Calculated properties

r2SCAN+rVV10 gives the band of the symmetric C-H stretch of CH3 bonded to Si (one mode per cell) at the reacting site after the step O-H* + SiMe2(NMe2)2 → O-SiMe(NMe2)2* + CH4 on amorphous SiO2 with 4.1 OH per nm² (1.5 nm² cell) (remark: not checked against measurements; one small patch, and a learned potential made the glass; the product may have lower forms) an integrated IR absorption intensity per cell, polarised along the surface normal of 0.7 km/mol.

DFT (PBEsol) predicts that the band of the Ge-Si stretch of SiH3 bonded to Ge (mixed with the motion of the slab's own bonds; one mode per cell) at the reacting site after the step Si2H6(g) → SiH3* + SiH3* (at neighbouring atoms of two dimers in one row (bare Si and bare Ge)) on (001) face of silicon (2×1 structure, rest of the surface covered with H) (A_cell = 2.4 nm²) (remark: not checked against measurements; the product may have lower forms; less sure, as it couples to atoms that were held; rough, from few k-points) has a per-cell infrared absorption intensity summed over x and y in the surface plane of 0.5 km/mol.

DFT (PBEsol) predicts that the band of the antisymmetric N-H stretch of weakly hydrogen-bonded NH2 bonded to Si (7 modes per cell) at the reacting site before the step N-H* + MoCl5 → N-MoCl4* + HCl on β-Si3N4(0001) with NH2 and NH coverages of 6.0 and 6.0 nm⁻² (A_cell = 1.5 nm²) (remark: not checked against measurements; rough, from few k-points) has a per-cell infrared absorption intensity summed over x and y in the surface plane of 250 km/mol.